formula & symmetry & system & theory & result & lab value \\
\hline
LiCl & P63mc & - & r2SCAN+rVV10 & energy of formation -2.11 eV/atom & LiCl (cubic, Fm-3m): formation enthalpy = -408.8 kJ/mol (298 K) \\
Ge2 Hg2 O5 & C2 & - & r2SCAN meta-GGA & density 6.66 g/cm³; energy above competing phases 56 meV/atom; cohesive energy 3.80 eV/atom & - \\
Bi1 In1 O3 & R3c & - & r2SCAN meta-GGA & hole mass in the heaviest direction 2.98 mₑ; holes' distance to the next band at their edge 0.01 eV; electrons' least distance to the next band, among the states near their edge 0.77 eV; holes' least distance to the next band, among the states near their edge 0.00 eV & - \\
LiNO2 & Imm2 & - & r2SCAN meta-GGA & net moment 0.00 μB/atom & - \\
C1 Si1 Ta2 V1 & Cmcm & - & r2SCAN meta-GGA & net moment 0.00 μB/atom & - \\
Co9 Ti2 W1 & R3m & - & r2SCAN meta-GGA & volume 11.5 Å³/atom & - \\
Li7 Rh1 & Fm$\bar{3}$m & - & DFT (PBEsol) & volume 15.2 Å³/atom & - \\
Ag1 Na2 Sn1 & F$\bar{4}$3m & - & linear response in PBEsol & electron-phonon coupling λ 0.40 & - \\
Sb1 Sn1 Te1 & P$\bar{3}$m1 & - & r2SCAN meta-GGA & volume 31.2 Å³/atom & - \\
As1 H3 Mn1 O6 & P6$_3$ & - & a switching path (energies and Berry phases in r2SCAN+rVV10) & ideal switching field 9.0 MV/cm & - \\
Hg3 I2 S2 & Imma & - & r2SCAN+rVV10 & density 6.98 g/cm³; energy above competing phases -14 meV/atom; cohesive energy 1.91 eV/atom & density = 7.045 g/cm³ (orthorhombic, X-ray density) \\
C1 Mg2 Ti2 & R$\bar{3}$m & - & r2SCAN meta-GGA & computed band gap 0.00 eV & - \\
antiperovskite Sc$_3$InN & - & element: Sc & PBEsol, harmonic & root-mean-square displacement of Sc along one axis at 298 K by PBEsol 0.070 Å & - \\
Ni2 Si2 Th1 & I4/mmm & - & DFT (PBEsol) & net moment 0.00 μB/atom & - \\
Rb2Pd(CN)4 & P-1 & - & HSE06 hybrid DFT & computed band gap 5.67 eV & - \\
perovskite-type RbNbO$_3$ & Amm2 & - & r2SCAN+rVV10 & energy of formation -2.77 eV/atom & - \\